First-principles data

Q: What does vdW-DF2 give for tetragonal cesium superoxide in I4/mmm?
A: The O spin moment is 0.31 μ_B.